DFT results

| formula | symmetry | case | functional | result |
|---|---|---|---|---|
| ordered Al0.75Ga0.25SF | P3m1, trigonal | - | rVV10 | electron effective mass m* 0.34 m_0 |
| NiCu | R-3m | - | EAM (force field) | V/N 11.4 Å3/atom |
| SnCdTe2 (tin cadmium telluride) | P3m1, trigonal | ε_biax = +3% in the (0001) plane, all other strains zero | r2SCAN+rVV10 | mean nearest-neighbor separation 2.878 Å; distance from tellurium to the closest atom in its first coordination shell 2.754 Å; d_max from Te to its first coordination shell 3.019 Å |
| TiZrGe (titanium zirconium germanide) | I4/mmm, tetragonal | with the lattice vectors of TiVGe | r2SCAN-L | DOS near E_F (about ±0.2 eV) 0.467 states/eV per atom |